crystal & symmetry & case & method & remark & result \\
\hline
tetragonal BaRuP & P4/nmm & (100)-oriented surface, film thickness 8.1 Å & HSEsol+SOC & doubtful: it includes the strain energy of another functional's geometry & specific surface energy 1.09 J m⁻² \\
cubic Zr6AuGa & Pm-3 & Zn replacing Ga, substitution level 1/4 & r2SCAN & - & ΔE_sub 0.93 eV \\
tetragonal Si & P43212 & - & HSE06+BSE & - & median energy of optical transitions 3.158 eV \\
monoclinic V2Pd5 & C2/c & - & r2SCAN & - & heat of formation -0.23 eV/atom \\
rhombohedral Rh3In4 & R-3m & (10-11)-oriented surface, film thickness 11.5 Å & HSE06 & - & WF 4.09 eV \\
tetragonal Cs2SnCl4Br2 & I4/mmm & (100)-oriented surface, film thickness 11.3 Å & N12 & doubtful: it includes the strain energy of another functional's geometry & specific surface energy 0.04 J m⁻² \\
rhombohedral Sc2Pd4ZnIn & R-3m & (10-10)-oriented surface, film thickness 5.2 Å & PBEsol & - & density of states within about 0.2 eV of the Fermi energy 0.489 states/eV per atom \\
monoclinic Ga14SiAl5B5As25 & Cm & - & r2SCAN & - & computed widest DOS gap near the Fermi level EF 0.913 eV; computed energy separation between the highest filled and lowest empty states 0.000 eV \\
tetragonal HfZr2Ti2N5 & I4mm & neutral antisite Ti on the Zr sublattice (site 2 of 2), supercell size: 50 atoms & PBEsol+DMFT & - & maximum long-time d-shell magnetic moment in the paramagnetic phase 0.166 Bohr magnetons; max. d-shell μ_inst 1.461 Bohr magnetons \\
tetragonal HfCuSi2 & P4/nmm & (100)-oriented surface, film thickness 7.3 Å & PBEsol & - & specific surface energy 2.20 J m⁻² \\
tetragonal WPtNi & I4mm & (100)-oriented surface, film thickness 6.8 Å & vdW-DF-cx & - & net spin moment 0.08 μB per atom \\
tetragonal MgLa2Ge2 & P4/mbm & neutral La interstitial, 30-site supercell, all Δμ = 0 relative to the elemental phases & PBEsol & - & formation energy 2.30 eV \\
tetragonal K2OsBr6 & I4/m & - & HSE06 & - & maximum local spin moment 1.636 Bohr magnetons \\
tetragonal CaPt2GaSn & P4/nmm & (100)-oriented surface, film thickness 8.5 Å & PBEsol & - & WF 4.00 eV \\
Sc2GaSn3 & I41/amd & (001) surface, 22.6 Å film & HSE06 & - & computed band gap 0.00 eV \\
tetragonal ScCr2Ga4 & I4/mmm & - & MACE-MPA-0 (machine-learned potential) & - & bulk modulus K 107 GPa \\
tetragonal HfTi2Zn3 & P4/mmm & neutral Zn monovacancy (next to 8 Ti and 6 Zn), 24-site supercell, all Δμ = 0 relative to the elemental phases & optB88-vdW & doubtful: it includes the strain energy of another functional's geometry & formation energy 1.74 eV \\
monoclinic CaCrF5 & C2/c & In replacing Ca, substitution level 1/4 & PBEsol & - & total spin moment ms of the cell 13 Bohr magnetons; maximum local spin moment 2.655 Bohr magnetons \\
HfTiW2As4 & Cm & - & r2SCAN & - & average volume per atom 17.4 Å^3/atom \\
tetragonal Y2CrAgC & P4/mmm & In replacing Ag, substitution level 1/6 & PBEsol+DMFT & - & maximum long-time d-shell magnetic moment in the paramagnetic phase 2.746 Bohr magnetons; max. d-shell μ_inst 3.147 Bohr magnetons \\
trigonal RaCd2Sb2 & P-3m1 & (10-11)-oriented surface, film thickness 11.1 Å & HSE06 & - & valence band maximum below the vacuum level 3.88 eV \\
Zr3SeTe5 & P3m1 & neutral Te vacancy (site 5 of 5), 36-atom cell, from the pure elements & LDA & doubtful: it includes the strain energy of another functional's geometry & formation energy 3.14 eV \\
RuPtNiAl3 & P4mm & (110) surface, 8.6 Å film & r2SCAN & - & density of states within about 0.2 eV of the Fermi energy 0.274 states/eV per atom \\
SrMg2Rh & Cmcm & (001) surface, 4.0 Å film & HSE06 & - & computed band gap 0.00 eV \\
ZrPd4Zn5 & P4/mmm & (110) surface, 6.5 Å film & r2SCAN & doubtful & density of states within about 0.2 eV of the Fermi energy 0.373 states/eV per atom \\
pyrite PtN2 & - & Ga replacing N, substitution level 1/16 & PBEsol & - & ΔE_sub 3.95 eV \\
tetragonal Nb3IrPt2 & P4/mmm & (101)-oriented surface, film thickness 5.5 Å & BLYP & doubtful: it includes the strain energy of another functional's geometry & specific surface energy 1.79 J m⁻² \\
tetragonal NbMoRu6 & P4/mmm & Zr replacing Nb, substitution level 1/4 & PBEsol & - & density of states within about 0.4 eV of the Fermi energy 1.063 states/eV per atom \\
hexagonal Ni5Al & P-62m & - & EAM (force field) & - & bulk modulus K 166 GPa \\
triclinic Bi4YIn3O12 & P1 & - & MACE-MPA-0 (machine-learned potential) & - & bulk modulus K 81 GPa \\
Li2RuSnO6 & Pnn2 & (100) surface, 9.8 Å film & PBEsol & - & computed band gap 0.00 eV \\
monoclinic ZrTiSn2S8 & P2/m & Br replacing S (next to 2 Sn and 1 Ti), substitution level 1/16 & mBEEF & - & density of states within about 0.4 eV of the Fermi energy 0.151 states/eV per atom \\